DFT results

Crystal & Space group & System & Method & Remark & Surface energy [J/m2] \\
\hline
LiMg2InTe4 (lithium magnesium indium telluride) & Pmn2_1 & (1 0 0) slab & r²SCAN+rVV10 & - & 0.4 \\
NaCl-type TbP & - & (1 0 0) slab & r²SCAN & - & 0.8 \\
AgBi2TaTe2O10 & P-1 & (1 -1 0) slab & r²SCAN & perhaps lowered by a distortion & 0.4 \\
Na8Ta9N18 & P-31m & (2-1-14) surface & r²SCAN & - & 0.8 \\
Pb6YTe7 (lead yttrium telluride) & R-3 & (02-21) slab & r²SCAN+rVV10 & - & 0.3 \\
Te15SeO48 & R-3 & (11-20) surface & r²SCAN & may be polar & 1.2 \\
CrB-type NbB & - & (0 1 0) slab & r²SCAN & - & 3.5 \\
LiAgF4 (lithium silver fluoride) & I4/mcm & (1 0 1) slab & r²SCAN & perhaps lowered by a distortion & 0.3 \\
orthorhombic ZnSiN2 & - & (1 0 0) slab & r²SCAN+rVV10 & - & 2.4 \\
Ti2Mo2GeC3 & P6_3/mmc & (0001) slab & r²SCAN & - & 1.8 \\
RuTeSe & Pbca & (0 1 0) slab & r²SCAN & - & 0.8 \\
LaOsSiH2 & P6_3/mmc & (0001) slab & PBEsol & - & 1.3 \\
Ti-Tc-Al compound Ti2TcAl & P4/mmm & (1 0 2) slab & r²SCAN & - & 2.4 \\
Cu5Nb4O12 (copper niobium oxide) & C2/m & (1 1 -1) slab & r²SCAN & - & 0.8 \\
Hf3IrPtCuInSnSb & P3m1 & (01-11) slab & r²SCAN & may be polar & 1.7 \\
Ca4PrTb3Al4Te16 & P1 & (011) surface & r²SCAN+rVV10 & - & 0.6 \\
Co3IrGe6Te2 & P1 & (0 0 1) slab & r²SCAN & - & 0.7 \\
Tl3YO6 (thallium yttrium oxide) & Ia-3 & (3 3 2) slab & r²SCAN & - & 0.8 \\
orthorhombic CsSnBr3 & - & (0 0 1) slab & r²SCAN+rVV10 & perhaps lowered by a distortion & 0.1 \\
Pd-In-Al compound Pd4InAl & Pmn2_1 & (0 0 1) slab & r²SCAN+rVV10 & - & 1.8 \\
Hf-Hg compound Hf2Hg & P6_3/mmc & (0001) slab & r²SCAN & - & 1.3 \\
Li3La3Ni2Ge (lithium lanthanum nickel germanide) & P-62m & (0001) slab, NM calculation & r²SCAN & - & 0.9 \\
Cs4ZnSe4 & P21/m & (100) surface & r²SCAN+rVV10 & - & 0.2 \\
Na2HgSe2 & C2/m & (001) surface & r²SCAN+rVV10 & - & 0.3 \\
Sr2HoOsO6 (strontium holmium osmium oxide) & I4/m & (0 0 1) slab & r²SCAN & may be polar & 1.3 \\
K2BeTiO4 (potassium beryllium titanium oxide) & Pca2_1 & (1 0 1) slab & r²SCAN+rVV10 & - & 0.7 \\
Ca4SnTe5 & P21/m & (001) surface & r²SCAN & - & 0.1 \\
antiperovskite La3InN & Pm-3m & (2 1 1) slab & r²SCAN & - & 1.0 \\
Hg5In2Te8 & I-4m2 & (112) surface & r²SCAN+rVV10 & - & 0.3 \\
AlNbMoO6 (aluminum niobium molybdenum oxide) & Cmmm & (2 0 1) slab & r²SCAN+rVV10 & may be polar & 1.6 \\
Tl6HgMoP8O16F16 & C2/m & (1 0 1) slab & r²SCAN+rVV10 & perhaps lowered by a distortion & 0.2 \\
CeHf3O8 (cerium hafnium oxide) & P-1 & (-1 1 2) slab & r²SCAN & - & 1.2 \\